Computed values

At the r2SCAN with a full core hole level, an O atom (neighbours Zn at 1.84 Å (which has 3 O), Zn at 1.85 Å (4 O), Zn at 1.96 Å (4 O)) in amorphous InGaZnO4 of low density (4.75 g/cm³) (defect-free, quenched sample 6, 1 eV broadening, energy scale calibrated to ZnO's measured peak) (remark: not checked against measurements; a learned potential made the glass) shows an O K-edge absorption cross section at the 1st of 2 peaks of 0.90 Mb and an oxygen K-edge photoabsorption cross section at peak 2 of 2 of 0.66 Mb.